bare Cu(111) facet, reaction MoCl3* → MoCl2* + Cl* (further dissociation; following MoCl5 → MoCl4* + Cl* and then MoCl4* → MoCl3* + Cl*; the grafted Mo is bonded to four Cu of the surface), A = 0.88 nm² per surface cell by RPBE//r²SCAN+rVV10 (remark: not checked against measurements) → reaction energy 0.37 eV, reaction energy (to the product, at the best site found) 0.23 eV